formula & space group & case & functional & remark & result \\
\hline
monoclinic HfO2 & P21/c & Sc on Hf's site next to a vacancy of O, on the O site with 3 Hf neighbours at a mean 2.08 Å, net spin 0 μB at charge +1 and 1 μB at charge 0, in a metastable form at charge 0 & HSE06 & from an extrapolated curve; such barriers missed their lab check, and real ones can be far lower & classical capture barrier from the configuration-coordinate curves (electron capture at charge +1) 0.03 eV \\
(101)-oriented alpha-cristobalite SiO₂ with a silanol number of 4.9 OH/nm2 (all single silanols) & - & reaction Mg-O-H* + LaCp3 → Mg-O-La(C5H5)2* + CpH (next cycle's ligand exchange; following O-H* + MgCp2 → O-Mg(C5H5)* + CpH and then O-Mg(C5H5)* + H2O → O-Mg(OH)* + CpH; the grafted Mg is bonded to two O and one OH of the surface), A_cell = 1.63 nm² & HSE06-D3(BJ)//r2SCAN+rVV10 & the reference surface relaxed to a lower form; the starting fragment isn't quite the equation's & theoretical gap of the thin slab with its surface states (before the step) 6.61 eV; highest occupied level of the slab (before the step, relative to vacuum) -7.89 eV; lowest unoccupied level of the slab (before the step, relative to vacuum) -1.28 eV; theoretical gap of the thin slab with its surface states (at the transition state) 4.54 eV; theoretical gap of the thin slab with its surface states (after the step, with any gaseous product gone) 4.61 eV; highest occupied level of the slab (after the step, with any gaseous product gone, relative to vacuum) -5.94 eV \\